W$_3$MoC$_4$ (Amm2, orthorhombic) by PBEsol → cell volume per atom 10.3 A^3/atom
bismuth scandate (R3c, rhombohedral), keeping the BiGaO$_3$ lattice by optB88-vdW → calculated minimum vertical band gap 3.166 eV
TiMoC$_2$ (R3m, rhombohedral) by PBEsol → lowest q = 0 optical phonon frequency ν$_{opt}$ (minus sign if imaginary) 231.5 cm^-1
In$_3$Al$_2$PSb$_4$ (R3m, rhombohedral), +1% (0001) biaxial strain by GAM → elastic strain energy 1.607 meV atom⁻¹, average in-plane stress (σ$_{xx}$ + σ$_{yy}$)/2 (tensile > 0) 0.842 GPa
MnCu$_4$In (F-43m, cubic) by r2SCAN+rVV10 → magnetization M 0.70 μB per atom
VNb$_2$ (P-3m1, trigonal) by PBEsol → calculated VBM–CBM gap 0.00 eV
MoIrGeSi (P4mm, tetragonal) by r2SCAN → cell volume per atom 14.0 A^3/atom
HfZrTi$_2$N$_4$ (Pmmm, orthorhombic) by PBEsol → bulk modulus B 280 GPa
La$_3$GaC (Pm-3m, cubic) by HSE06 → formation energy per atom -0.34 eV atom⁻¹
CsNa$_4$H$_5$ (C2/m, monoclinic) by r2SCAN → density ρ 2.091 g/cm^3, average nearest-neighbor distance 2.408 Å, lattice parameter a 11.39 Å, lattice parameter b 3.540 Å, unit cell dimension c 9.927 Å, β angle of the conventional unit cell 114.2 deg
SnPb$_3$SeTe$_3$ (R3m, rhombohedral) by AM05 (remark: doubtful: it includes the strain energy of another functional's geometry) → formation energy per atom -0.39 eV atom⁻¹
MgHg$_2$ZnSe$_4$ (P-42m, tetragonal) by HSEsol → m$_e$* 0.09 m₀
WNb4 (P-1) by HSE06 → cell volume per atom 17.3 A^3/atom
BaMgPd$_2$Zn$_2$ (P-3m1, trigonal) by r2SCAN-L → electronic DOS in a window of about ±0.2 eV centered on the Fermi energy 0.431 states/eV per atom
CaMgAu2Sn (I-4m2), on the lattice of SrMgAu2Sn by HISS (remark: without LO-TO splitting) → highest phonon wavenumber at q = 0 (without LO–TO splitting) 215 cm^-1
Ga6As5Sb (Pmm2) by B3PW91 → calculated VBM–CBM gap 1.26 eV
MgTi$_2$Zr (P4mm, tetragonal) by r2SCAN → formation energy per atom 0.03 eV atom⁻¹
MgHg$_2$SSe$_2$ (Immm, orthorhombic), keeping the MgCd$_2$SSe$_2$ lattice by PBEsol → electronic DOS in a window of about ±0.2 eV centered on the Fermi energy 0.317 states/eV per atom
NaBa2CsCl6 (R3) by PBEsol → calculated minimum vertical band gap 5.163 eV
Ga3AlSbAs3 (P3m1) by r2SCAN (remark: without LO-TO splitting) → highest phonon wavenumber at q = 0 (without LO–TO splitting) 361 cm^-1
MgW$_2$Si$_2$ (P4/mbm, tetragonal) by PBEsol → C44 133.6 GPa, ν$_H$ 0.264, v$_L$ (polycrystal) 5.712 km s⁻¹, transverse elastic wave velocity in the polycrystal 3.236 km s⁻¹, θ$_D$ from elastic constants 439.8 K
geikielite (magnesium titanate) (R-3, rhombohedral) by LDA → calculated minimum vertical band gap 3.557 eV; vs observed: band gap 3.7 eV (298 K)
Ga$_4$AlSb$_5$ (Imm2, orthorhombic) by r2SCAN → orientationally averaged effective hole mass (harmonic average) 0.090 m₀
cotunnite HfO2 (Pnma), +2.4% biaxial strain in the (001) plane, other dimensions held by r2SCAN → lowest q = 0 optical phonon frequency ν$_{opt}$ (minus sign if imaginary) 75.61 cm^-1, mean high-frequency relative permittivity 5.326, directionally averaged long-wavelength refractive index 2.308; vs observed: unstrained HfO2 (phase not stated): electronic permittivity 4 (refractive index squared), refractive index 1.95 (infrared)